compound  symmetry  functional  remark  formation energy per atom [eV/atom]  experimental value
TaVN2 (tantalum vanadium nitride)  P-3m1, #164  PBEsol  doubtful: it includes the strain energy of another functional's geometry  -1.17  -
AuInO2  P63/mmc  PBE  -  -0.94  -
intermetallic NbCo2  P-3m1, #164  LAK  doubtful: it includes the strain energy of another functional's geometry  0.36  NbCo2 (Fd-3m): formation enthalpy -13.7 kcal/mol, or -0.198 eV/atom (298 K)
B1 In1 N1 P1  P3m1, #156  SevenNet-0 (machine-learned potential)  -  -0.15  -
C1 N2 Ti2 V1  Imm2, #44  optB86b-vdW  doubtful: it includes the strain energy of another functional's geometry  -1.42  -
C3 Ge2 Si3 Sn2  R3m, #160  PBEsol  -  0.43  -
Al3 As4 Ga4 Sb3  R3m, #160  PET-MAD-S 1.6 (machine-learned potential)  -  -0.37  -
ordered CdS0.25Se0.75  Cm, #8  PBEsol  -  -0.58  -
ordered Sc0.5Ga0.25Al0.25N  Cm, #8  WC  doubtful: it includes the strain energy of another functional's geometry  -1.33  -
L12 Ag3Au  Pm-3m, #221  LDA  doubtful: it includes the strain energy of another functional's geometry  -0.04  -
As2 Ba3 Ca1 O1  P4/mmm, #123  PBEsol  -  -1.37  -
corundum-type diindium trioxide  R-3c, #167  PBE  doubtful: it includes the strain energy of another functional's geometry  -1.49  formation enthalpy -925.92 kJ/mol (α, 298 K)
MgAl2S2Se2  I41md  LDA  doubtful: it includes the strain energy of another functional's geometry  -1.15  -
Mo1 Re1 S2 Se2  P3m1, #156  PET-OMAD-S (machine-learned potential)  doubtful: it includes the strain energy of another functional's geometry  -0.54  -
Ta3WS8 (tantalum tungsten sulfide)  Imm2, #44  LDA  -  -1.35  -
Ge5 Sn7  P3m1, #156  MACE-MPA-0 (machine-learned potential)  -  0.05  -